According to DFT-PBEsol, a neutral Li vacancy (5-fold site) in Li4AgF5 (C2/m) (30-atom cell, from the pure elements) has an E_form of 4.86 eV.
At the DFT (LDA) level, Si_{Sn}^{×} in ordered Sn0.25Si0.75 (P3m1, no. 156) (36-atom simulation cell, Sn-rich chemical potentials) (remark: doubtful: it includes the strain energy of another functional's geometry) shows an E_form of -0.42 eV.
At the DFT-PBE level, a neutral Cu interstitial in Ga2AlAs3 (Cm) (under -1.6% of biaxial strain in the (10-10) plane ({211} on the underlying cubic axes), 24-atom cell, from the pure elements) (remark: doubtful) shows an E_form of 1.87 eV.
According to DFT-PBE, a neutral Te vacancy (3-fold site) in a sheet of Sb2SSeTe (20-atom cell, from the pure elements) has an E_form of 1.11 eV.